First-principles data

compound	space group	system	method	remark	result
cubic C	Fd$\bar{3}$m, No. 227	defect pair of the vacancy and substitutional Mg, ground-state configuration in each charge state	DD-r2SCAN	the spin is unsure	min eig(P$_{ij}$), elastic dipole tensor, q = -1, E$_F$ − E$_{VBM}$ = 0 (positive for expansion) 6.0 eV; elastic dipole P$_{mid}$ (intermediate eigenvalue, positive for outward expansion of the crystal), charge -1, E$_F$ = VBM 17.9 eV; largest principal value of the elastic dipole tensor in charge state -1 with the Fermi level at the VBM (positive for lattice expansion) 30.5 eV
wurtzite AlN	-	defect pair of a Zn substitutional on Al and a Hf substitutional on Al, ground-state configuration in each charge state	HSE	not checked against measurements	min eig(P$_{ij}$), elastic dipole tensor, q = +1, E$_F$ − E$_{VBM}$ = 0 (positive for expansion) 14.7 eV; elastic dipole P$_{mid}$ (intermediate eigenvalue, positive for outward expansion of the crystal), charge +1, E$_F$ = VBM 16.2 eV; largest principal value of the elastic dipole tensor in charge state +1 with the Fermi level at the VBM (positive for lattice expansion) 16.3 eV
3C-SiC	-	defect pair of a vacant Si site and a N substitutional on C, ground-state configuration in each charge state	HSE	the spin is unsure; not checked against measurements	min eig(P$_{ij}$), elastic dipole tensor, q = +1, E$_F$ − E$_{VBM}$ = 0 (positive for expansion) -3.2 eV; elastic dipole P$_{mid}$ (intermediate eigenvalue, positive for outward expansion of the crystal), charge +1, E$_F$ = VBM -2.1 eV; largest principal value of the elastic dipole tensor in charge state +1 with the Fermi level at the VBM (positive for lattice expansion) 8.4 eV
α-Al2O3	R-3c	Cl on O's site next to La on Al's site, in its lowest form at each charge	DD-r2SCAN	not checked against measurements	min eig(P$_{ij}$), elastic dipole tensor, q = +1, E$_F$ − E$_{VBM}$ = 0 (positive for expansion) 38.5 eV; elastic dipole P$_{mid}$ (intermediate eigenvalue, positive for outward expansion of the crystal), charge +1, E$_F$ = VBM 52.3 eV; largest principal value of the elastic dipole tensor in charge state +1 with the Fermi level at the VBM (positive for lattice expansion) 57.7 eV